Calculations on the La_Al–Hᵢ center in sapphire (Al₂O₃) (charge +1, C1 symmetry) with PBEsol at r2SCAN's lattice yield a bond length H-O (at the defect) of 1.010 Å and a distance H···O (to the nearest acceptor that the defect's H faces) of 1.699 Å.